First-principles data

Within r²SCAN, S at the Σ7 (321)/[1̄11] symmetric tilt GB in bcc Mo (Γ = 1/0.93 atoms/nm²) (remark: this method missed its lab check) is found to have a ΔE_seg for the most stable segregation site, bulk Mo substitutional reference (negative = attractive) of -2.47 eV.